DFT results

When monoclinic Cs₂TaF₂Br₄ (space group C2/m) is calculated with r2SCAN+rVV10+SOC, the average volume per atom is 31 Å^3/atom.

We ran vdW-DF3-opt1 on the (010) surface of La5PAs4 (space group Immm) (6.1 Å film) and found that its electron affinity χ is 3.7 eV.

We ran DFT-PBEsol on Al substituting for Pt in PtTe2 (space group P-3m1) (1 in 9) (remark: doubtful: it relaxed to a cell whose proportions differ from the given one's by over 8%) and found that its DOS within ~0.4 eV of E_F is 0.376 states/eV per atom.

We ran PET-OMAD-S (machine-learned potential) on tetragonal ZrPt₅Zn₄ (space group P4/mmm) (remark: without LO-TO splitting) and found that its highest phonon wavenumber at q = 0 (without LO–TO splitting) is 214 cm-1.